Computed values

We ran r²SCAN on Mg2Ru2Si (space group P4/mbm) and found that its N(E<sub>F</sub>) is 0.57 per eV per atom.

We ran r2SCAN+rVV10 on In6IrCl10 (space group #2) and found that its N(E<sub>F</sub>) is 0.14 per eV per atom.

We ran r2SCAN+rVV10 on Nb3WSe2S6 (space group Imm2) and found that its N(E<sub>F</sub>) is 0.30 per eV per atom.

When Ca<sub>2</sub>Cu<sub>3</sub>Ga<sub>6</sub> (space group P-62m) is calculated with r²SCAN, the N(E<sub>F</sub>) is 0.31 per eV per atom.

When HoIn (space group Pm-3m) is calculated with r²SCAN, the N(E<sub>F</sub>) is 0.46 per eV per atom.

When La4Si2Sb (space group I-42d) is calculated with r²SCAN, the N(E<sub>F</sub>) is 0.93 per eV per atom.

When Ti<sub>2</sub>Mn<sub>2</sub>RhIrAl<sub>2</sub> (space group P-4m2) is calculated with r²SCAN, the N(E<sub>F</sub>) is 0.26 per eV per atom.

We ran r²SCAN on Ba<sub>2</sub>Mg<sub>3</sub>Pt<sub>2</sub> (space group C2/m) and found that its N(E<sub>F</sub>) is 0.45 per eV per atom.

When Sc3Te2 (space group Pnma) is calculated with r²SCAN, the N(E<sub>F</sub>) is 0.42 per eV per atom.

We ran r²SCAN on NiPt<sub>3</sub>B<sub>2</sub> (space group C2/m) and found that its N(E<sub>F</sub>) is 0.28 per eV per atom.

We ran r²SCAN on Mn<sub>2</sub>Ru (space group Cmcm) and found that its N(E<sub>F</sub>) is 0.37 per eV per atom.

We ran r²SCAN on ZrTiRu (space group Imma) and found that its N(E<sub>F</sub>) is 1.01 per eV per atom.

We ran r2SCAN+rVV10 on Mn<sub>2</sub>PtTe<sub>6</sub> (space group P-31m) and found that its N(E<sub>F</sub>) is 0.38 per eV per atom.

When LaZn<sub>5</sub>Al<sub>7</sub> (space group Imm2) is calculated with r²SCAN, the N(E<sub>F</sub>) is 0.36 per eV per atom.

We ran r²SCAN on Ta<sub>4</sub>Ir (space group I4/m) and found that its N(E<sub>F</sub>) is 0.55 per eV per atom.

We ran r²SCAN on Sc4CoIr2 (space group R-3m) and found that its N(E<sub>F</sub>) is 0.56 per eV per atom.